Calculated properties

Formula & Symmetry & System & Method & Magnetic moment [μB per atom] \\
\hline
MnYAs2 & P4/nmm & (100)-oriented surface, film thickness 7.7 Å & DFT-PBEsol & 0.55 \\